Within DFT-PBE, the (001) facet of pyrite-type GeO2 (4.8 Å thick film) is found to have an ionization potential of 7.5 eV.
GaAlN2 (space group R-3m) was studied in PBEsol+D3, where its calculated widest gap near the Fermi level equals 2.014 eV and its calculated gap between filled and empty levels equals 2.014 eV.
Within PET-OMat-S+D3(BJ) (machine-learned potential), Ge3SnSi2N8 (space group No. 6) is found to have a volume of 12 Å³ per atom.
A 2D form of BiSnSbTe4 (space group No. 160) (1-layer) was studied in r2SCAN+rVV10 (remark: doubtful), where its ionization potential equals 5.2 eV.
A 2D form of Sn2H was studied in PBE+D3(BJ), where its electron affinity equals 4.3 eV.
Within hybrid DFT (HSE06), AlInGaAs3 (space group Cc) (remark: doubtful: it includes the strain energy of another functional's geometry) is found to have an energy of mixing from In2GaAs3 and Al2GaAs3 in the Imm2 structure of 1.361 meV/atom.
The (100) facet of TiZrSr2O6 (space group No. 87) (11.2 Å thick film) was studied in B3LYP, where its calculated band gap equals 4.9 eV.
The (111) facet of Al3Ir (space group No. 221) (11.1 Å thick film) was studied in revPBE (remark: doubtful: it includes the strain energy of another functional's geometry), where its surface energy equals 0.8 J/m².
Within DFT (r2SCAN), Cd3Se2S (space group No. 36) is found to have a volume of 28 Å³ per atom.
Within DFT-PBEsol, the neutral point defect V_Rh in NiRhAs (space group No. 129) (vs. pure elements, 24 atoms/cell) is found to have a defect formation energy of 1.0 eV.
The point defect In_Hf in HfWSTe3 (space group No. 156) (1/4 substitution) was studied in rev-vdW-DF2, where its density of states within about 0.4 eV of the Fermi level equals 0.347 states/eV per atom.
Within DFT-PBE, Zn substituting for Ga in CuPt-ordered GaAlAs2 (space group R3m) (1 in 7) is found to have a lattice constant a of 4.047 Å, a lattice constant c of 19.96 Å, a mean distance from the doped site to its 4 nearest neighbours of 2.475 Å and a change in volume per atom of -0.186 %.
Within HSE06+D3(BJ), YInScAlO6 (space group R3) is found to have a calculated band gap of 5.1 eV.
MgNa2SeS (space group No. 24) was studied in DFT-PBEsol, where its mean electronic relative permittivity equals 3.736 and its long-wavelength refractive index (mean over directions) equals 1.933.
GaIn2Sb2As (space group No. 44) was studied in DFT-PBEsol, where its lattice constant a equals 4.403 Å, its lattice constant b equals 13.27 Å, its lattice constant c equals 6.223 Å, its density equals 5.644 g/cm³, its mean distance to the nearest neighbour equals 2.610 Å and its shortest distance between two atoms equals 2.551 Å.
The point defect O_N (site 2 of 6) in AlGa3In2N6 (space group No. 156) (1/18 substitution) was studied in MACE-MPA-0 (machine-learned potential), where its substitution energy equals -2.3 eV.
The (11-20) facet of MgCaS2 (space group No. 166) (7.7 Å thick film) was studied in vdW-DF-cx, where its electron affinity equals 2.6 eV.
Al2InN3 (space group No. 8) was studied in DFT-PBEsol, where its mean distance from In to its 4 nearest neighbours equals 2.133 Å.
Within DFT (r2SCAN), the (001) facet of IrNa4O4 (space group No. 87) (7.1 Å thick film) (remark: doubtful: it includes the strain energy of another functional's geometry) is found to have a surface energy of 0.3 J/m².
Within hybrid DFT (HSE06), WTiNaO4 (space group No. 156) is found to have a largest spin moment on one atom of 0.404 μB.
Within DFT-PBEsol, the point defect S_F in rutile NiF2 ((001)-oriented, in-plane biaxial strain of -0.8%, 1 of 16 sites doped) is found to have a net spin moment of the cell of 1 μB and a largest spin moment on one atom of 1.560 μB.
MgAuCa6 (space group No. 12) was studied in DFT (r2SCAN), where its density of states within about 0.2 eV of the Fermi level equals 1.033 states/eV per atom.
A 2D form of YOI (space group No. 129) (2-layer) was studied in vdW-DF-C09, where its calculated smallest direct gap equals 3.680 eV.
The (100) facet of TaTiGe2Si2 (space group No. 5) (6.4 Å thick film) was studied in WC, where its work function equals 4.2 eV.